DFT results

Within SevenNet-l3i5 (machine-learned potential), a (010)-oriented surface of SnGeO$_4$ (space group #65) (film 6.6 angstroms in thickness) is found to have a surface energy per unit area of 0.80 J/m^2.
Within GGA-PBEsol, a (11-20)-oriented surface of Ga$_2$AlAs$_2$Sb (space group #156) (film 10.3 angstroms in thickness) is found to have a surface energy per unit area of 0.62 J/m^2.
Within PET-MAD-S 1.6 (machine-learned potential), the (11-20) surface of ScAlN2 (space group R-3m) (6.1 Å film) is found to have a surface energy per unit area of 2.72 J/m^2.
A (010)-oriented surface of TiNbSi$_2$ (space group #65) (film 4.5 angstroms in thickness) was studied in GGA-PBEsol, where its surface energy per unit area equals 1.36 J/m^2.
The (10-10) surface of wurtzite AlP (space group P63mc) (16.7 Å film) was studied in optB88-vdW (remark: doubtful: it includes the strain energy of another functional's geometry), where its surface energy per unit area equals 1.01 J/m^2.
Within PBE+D3(BJ), the (110) surface of LiAg2Cd (space group P4/mmm) (6.8 Å film) (remark: doubtful: it includes the strain energy of another functional's geometry) is found to have a surface energy per unit area of 1.14 J/m^2.
A (101)-oriented surface of YCo$_2$B$_2$ (space group #139) (film 13.3 angstroms in thickness) was studied in GGA-PBE, where its surface energy per unit area equals 2.48 J/m^2.
Within PET-OMat-S (machine-learned potential), a (100)-oriented surface of FeCoPd (space group #107) (film 4.2 angstroms in thickness) is found to have a surface energy per unit area of 1.89 J/m^2.
Within GGA-PBEsol, the (100) surface of Cd3SSeTe (space group Imm2) (4.4 Å film) (remark: doubtful: it includes the strain energy of another functional's geometry) is found to have a surface energy per unit area of 0.27 J/m^2.
A (001)-oriented surface of RhGe (space group #62) (film 9.7 angstroms in thickness) was studied in GGA-PBE, where its surface energy per unit area equals 1.47 J/m^2.
A (001)-oriented surface of orthorhombic PtSi (film 6.0 angstroms in thickness) was studied in GGA-PBEsol (remark: doubtful: it includes the strain energy of another functional's geometry), where its surface energy per unit area equals 1.66 J/m^2.
Within SevenNet-0 (machine-learned potential), a (11-20)-oriented surface of ZrTiN$_2$ (space group #187) (film 9.1 angstroms in thickness) is found to have a surface energy per unit area of 2.03 J/m^2.
Within MACE-MPA-0 (machine-learned potential), a (110)-oriented surface of RuFe (space group #221) (film 8.4 angstroms in thickness) is found to have a surface energy per unit area of 2.17 J/m^2.
The (100) surface of TiSi (space group Cmmm) (12.7 Å film) was studied in GGA-PBE (remark: doubtful: it includes the strain energy of another functional's geometry), where its surface energy per unit area equals 1.43 J/m^2.
A (100)-oriented surface of PbSiGe$_2$ (space group #31) (film 8.4 angstroms in thickness) was studied in GGA-PBE, where its surface energy per unit area equals 0.65 J/m^2.
Within PET-MAD-S 1.6 (machine-learned potential), a (10-10)-oriented surface of AuCuSn$_2$ (space group #164) (film 3.7 angstroms in thickness) is found to have a surface energy per unit area of 0.66 J/m^2.
A (110)-oriented surface of YScN$_2$ (space group #123) (film 7.1 angstroms in thickness) was studied in SevenNet-l3i5 (machine-learned potential), where its surface energy per unit area equals 0.88 J/m^2.
A (101)-oriented surface of tetragonal Fe$_2$B (space group #140) (film 4.8 angstroms in thickness) was studied in GGA-PBEsol, where its surface energy per unit area equals 3.11 J/m^2.
Within GGA-PBEsol, the (100) surface of Cd2SSe (space group P4/nmm) (8.0 Å film) is found to have a surface energy per unit area of 0.35 J/m^2.
Within GGA-PBE, a (10-11)-oriented surface of GaAlO$_3$ (space group #148) (film 16.3 angstroms in thickness) is found to have a surface energy per unit area of 1.65 J/m^2.
The (001) surface of CdAl5 (space group P2/m) (21.6 Å film) was studied in GGA-PBE, where its surface energy per unit area equals 0.81 J/m^2.
Within PET-OMat-S (machine-learned potential), a (100)-oriented surface of Si$_3$C (space group #31) (film 8.4 angstroms in thickness) is found to have a surface energy per unit area of 1.27 J/m^2.
Within rSCAN, the (11-20) surface of B2AsSb (space group R3m) (5.3 Å film) (remark: doubtful: it includes the strain energy of another functional's geometry) is found to have a surface energy per unit area of 1.35 J/m^2.
Within RPBE+D3(BJ), a (110)-oriented surface of B2 CsI (film 15.9 angstroms in thickness) (remark: doubtful: it includes the strain energy of another functional's geometry) is found to have a surface energy per unit area of 0.45 J/m^2.
A (010)-oriented surface of Bi$_2$Sb$_2$SeTe$_5$ (space group #8) (film 8.6 angstroms in thickness) was studied in r²SCAN (remark: doubtful: it includes the strain energy of another functional's geometry), where its surface energy per unit area equals 0.28 J/m^2.
Within PET-OMat-S (machine-learned potential), a (010)-oriented surface of ZrPtSi (space group #62) (film 3.9 angstroms in thickness) is found to have a surface energy per unit area of 2.09 J/m^2.
The (11-20) surface of In3Al2P4As (space group R3m) (4.0 Å film) was studied in PBEsol+D3(BJ) (remark: doubtful: it includes the strain energy of another functional's geometry), where its surface energy per unit area equals 0.87 J/m^2.
Within WC, a (11-20)-oriented surface of GaAlAsSb (space group #156) (film 8.4 angstroms in thickness) (remark: doubtful: it includes the strain energy of another functional's geometry) is found to have a surface energy per unit area of 0.52 J/m^2.
A (100)-oriented surface of monoclinic AlNbO$_4$ (film 11.6 angstroms in thickness) was studied in GGA-PBE (remark: doubtful: it includes the strain energy of another functional's geometry), where its surface energy per unit area equals 1.33 J/m^2.
A (001)-oriented surface of orthorhombic Mo$_2$C (film 5.2 angstroms in thickness) was studied in GGA-PBE (remark: doubtful: it includes the strain energy of another functional's geometry), where its surface energy per unit area equals 3.29 J/m^2.
Within GGA-PBEsol, the (10-10) surface of TiCrP (space group P-62m) (22.0 Å film) (remark: doubtful) is found to have a surface energy per unit area of 2.85 J/m^2.
Within MACE-MPA-0 (machine-learned potential), a (001)-oriented surface of Sr$_2$CuO$_3$ (space group #71) (film 12.7 angstroms in thickness) is found to have a surface energy per unit area of 0.51 J/m^2.